Simulation summary

r2SCAN with spin–orbit coupling predicts that TlPO3 (space group P21/c) has a VB spin splitting of 0.00 meV, a spin-splitting parameter α of the valence band of 0.00 eV Å, a spin splitting of the conduction band of 0.00 meV and a k-linear conduction-band spin-splitting coefficient of 0.00 eV Å.

r2SCAN with spin–orbit coupling gives monoclinic Pb2BrF3 (space group C2/m) a VB spin splitting of 0.00 meV, a spin-splitting parameter α of the valence band of 0.00 eV Å, a spin splitting of the conduction band of 0.00 meV and a k-linear conduction-band spin-splitting coefficient of 0.00 eV Å.